DFT results

compound	system	functional	remark	result
GeS2 glass	one CO2 molecule	transition-state theory on r²SCAN on r²SCAN+rVV10 geometries	not checked against measurements; a learned potential made the glass; uncertain by an order of magnitude or more; a real film may be far more permeable; in some cells the barrier is only a lower bound for its path	lg P at 200 °C (permeability P in mol/(m·s·Pa), dilute permeant, median over 5 cells) -22.3; lg P at 400 °C (permeability P in mol/(m·s·Pa), dilute permeant, median over 5 cells) -20.2
GeO2 glass	one NH3 molecule	transition-state theory on PBE0-D3(BJ) on r²SCAN+rVV10 geometries	not checked against measurements; a learned potential made the glass; uncertain by an order of magnitude or more; a real film may be far more permeable; in some cells a lower path may be missing, or one of the path's saddles is unconfirmed, so the barrier may be too low	lg P at 200 °C (permeability P in mol/(m·s·Pa), dilute permeant, median over 5 cells) -19.5; lg P at 400 °C (permeability P in mol/(m·s·Pa), dilute permeant, median over 5 cells) -18.2
SnO2 glass	one triplet O2 molecule, at one cell's bottleneck, centred 1.37 Å from the nearest atom of the undisturbed glass, closest contact O to Sn 2.18 Å	transition-state theory on r²SCAN+rVV10	not checked against measurements; a learned potential made the glass; bonds of the glass change; the search can miss sites where the gas takes an electron or reacts; what the saddle joins is unconfirmed; the barrier is only a lower bound for its path; the gas is partly an ion, which semilocal DFT favours; some of the gas's spin passes to the glass; a lower path may be missing; uncertain by an order of magnitude or more; a real film may be far more permeable	decimal logarithm of the permeability P (mol m⁻¹ s⁻¹ Pa⁻¹) of that simulation cell in the dilute-gas limit at 25 °C -93.2; decimal logarithm of the permeability P (mol m⁻¹ s⁻¹ Pa⁻¹) of that simulation cell in the dilute-gas limit at 200 °C -64.7; decimal logarithm of the permeability P (mol m⁻¹ s⁻¹ Pa⁻¹) of that simulation cell in the dilute-gas limit at 400 °C -50.2
GeSe glass	one H2O molecule, at one cell's bottleneck, in a ring of 8 Ge and 6 Se atoms, centred 2.29 Å from the nearest atom of the undisturbed glass, closest contact O to Ge 2.09 Å	transition-state theory on r²SCAN+rVV10	not checked against measurements; a learned potential made the glass; may hold only below about 10^4 Pa; a lower path may be missing; uncertain by an order of magnitude or more; a real film may be far more permeable	decimal logarithm of the permeability P (mol m⁻¹ s⁻¹ Pa⁻¹) of that simulation cell in the dilute-gas limit at 25 °C -25.6